Calculated properties

formula, system, functional, total spin moment per cell [Bohr magnetons], maximum site-projected spin moment [Bohr magnetons]
glaserite-type V2ScK3O8, "neutral O monovacancy (2-fold site), supercell of 42 atoms", TASK, 2, 1.667